Computed values

We ran r2SCAN, calibrated on SbTeTh (space group P4/nmm) and found that its isomer shift of ¹²¹Sb is -0.62 mm/s.

When CoO9Sb2Sr3 (space group C2/m) is calculated with r2SCAN+rVV10, calibrated, the isomer shift of ¹²¹Sb is 7.93 mm/s.

When Sb2TlZn2 (space group I4cm) (element: Sb) is calculated with r2SCAN, calibrated, the isomer shift of ¹²¹Sb is -0.19 mm/s.